Computed values

r²SCAN run on Mg₂Al₂Te₅ in P-3m1 (remark: doubtful: it includes the strain energy of another functional's geometry) finished: energy of formation = -0.75 eV per atom
r²SCAN run on Ba₄As₂S in Fd-3m, using the Ba₄P₂S cell parameters finished: mean distance to the nearest neighbour = 3.129 Å, mean distance from the As site to its 6 nearest neighbours = 3.221 Å
HSE06+D3(BJ) run on C₂₈H₂₂O₂S₄ in P2₁/c, under an applied pressure of 2 GPa finished: computed band gap = 1.59 eV
PET-OMAD-S (machine-learned potential) run on TaVAl₆ in Amm2 finished: bulk modulus = 127 GPa
rVV10 run on C4H12CuN2O4 in P21/c, at 2 GPa (remark: doubtful) finished: hole mass (harmonic mean over directions) = 5.112 m_e
HSE06 run on Ni₃Ag₆InSb in Cm, uniaxial strain ε = -1% along [010] finished: computed band gap = 0.00 eV
HSE06+D3 run on C₂HgN₂S₂ in C2/m finished: mean electron mass = 0.82 electron masses
PBEsol run on ordered Sn₀.₅Si₀.₅O₂ in Cmmm (remark: without LO-TO splitting) finished: top optical phonon = 826 cm⁻¹
evGW0@r2SCAN run on B₄SbAsP₂ in Pm, applied [010]–[001] shear of +1.5% finished: computed band gap = 1.04 eV
PBEsol+U run on Na₂AuCuSe₂ in C2/m finished: computed smallest direct gap = 0.976 eV
PET-OMat-S (machine-learned potential) run on Ag₂ZnGeSe₃Te in Cm finished: lowest optical phonon at the zone centre (negative if imaginary) = 32.81 cm⁻¹
PBEsol+DMFT run on ZrNi₂Si₂ in I4/mmm finished: largest lasting moment of a d shell in the paramagnet = 0.057 μB, largest instantaneous moment of a d shell = 0.966 μB, mass enhancement of the quasiparticles = 1.141
GLLB-SC run on MgCu₂SiS₄ in Pmn2₁ finished: hole mass (harmonic mean over directions) = 0.885 m_e
HSE06 run on Ta₂MnAu₉ in P4/mmm finished: net moment = 0.78 μB per atom
r²SCAN run on rock-salt HfN in Fm-3m, +2.4% axial strain along [111] at fixed cross-section finished: mean distance to the nearest neighbour = 2.281 Å, shortest distance from Hf to its first shell of neighbours = 2.281 Å, longest distance from Hf to its first shell of neighbours = 2.281 Å
PET-OMAD-S (machine-learned potential) run on Ag₁₀AlCd in C2/m, (010) plane strained biaxially by -0.75% finished: energy relative to the unstrained cell = 0.980 meV/atom, mean in-plane stress, positive in tension = -1.248 GPa
SevenNet-0 (machine-learned potential) run on Fe₂MnB₂ in P4/mbm (remark: doubtful: it relaxed to a cell whose proportions differ from the given one's by over 8%) finished: elastic constant C44 = 130.0 GPa, Poisson's ratio (Hill average) = 0.309, longitudinal speed of sound in a polycrystal = 7.233 km/s, transverse speed of sound in a polycrystal = 3.801 km/s, elastic Debye temperature = 618.1 K
MACE-MPA-0 (machine-learned potential) run on CsLaTe₂ in P6₃/mmc finished: shear modulus (Hill average) = 14.43 GPa, Young's modulus (Hill average) = 36.65 GPa, elastic constant C11 = 48.59 GPa, elastic constant C12 = 16.99 GPa, elastic constant C13 = 15.64 GPa, elastic constant C33 = 45.18 GPa
r2SCAN+D3(BJ) run on NbW₃Se₈ in Imm2 finished: volume = 20.8 Å³ per atom
r2SCAN+rVV10 run on VWB₄ in Pmma finished: density of states within about 0.4 eV of the Fermi level = 0.423 states/eV per atom
PBEsol run on In₂BPAs₂ in Pm finished: energy of formation = 0.08 eV per atom
HSE06 run on V₂WSi₆ in C222, +2% axial strain along [001] at fixed cross-section finished: computed band gap = 0.00 eV
PET-OMat-S (machine-learned potential) run on Ge4S2SeTe in R3m finished: volume = 23.6 Å³ per atom
LAK run on As₂SSe₂ in R-3m, uniaxial strain ε = +2.4% along [11-20] finished: mean electron mass = 0.19 electron masses
PBEsol+DMFT run on Ti2PtAl3 in P63/mmc, +3% biaxial strain in the (0001) plane finished: largest lasting moment of a d shell in the paramagnet = 0.460 μB, largest instantaneous moment of a d shell = 1.696 μB, mass enhancement of the quasiparticles = 1.352
r2SCAN+D3(BJ)-ATM run on C20H12As4S4 in C2/c finished: hole mass (harmonic mean over directions) = 3.274 m_e
PBEsol run on RuCoPbO₆ in P312 finished: net moment = 0.11 μB per atom
r²SCAN run on PbTiGeO5 in C2/c, at 8 GPa finished: lattice constant a = 6.679 Å, lattice constant b = 9.009 Å, lattice constant c = 7.097 Å, density = 6.872 g/cm³, mean distance to the nearest neighbour = 1.858 Å, longest distance from O to its first shell of neighbours = 1.991 Å
MACE-MPA-0 (machine-learned potential) run on VRu₃ in Pm-3m finished: lowest optical phonon at the zone centre (negative if imaginary) = 93.41 cm⁻¹
HSE12s run on Cu₅Al₆ in Immm finished: computed band gap = 0.00 eV
SG4 run on thiourea (CH₄N₂S) in Pnma, under an applied pressure of 4 GPa (remark: doubtful) finished: hole mass (harmonic mean over directions) = 1.025 m_e
r²SCAN run on Fe₃Co₃Ni in I4mm, under biaxial strain of +2.4% in the (110) plane, other dimensions fixed (remark: doubtful: the average over energy may be far from the value at the Fermi level itself, and can even change the other way) finished: density of states within about 0.2 eV of the Fermi level = 0.680 states/eV per atom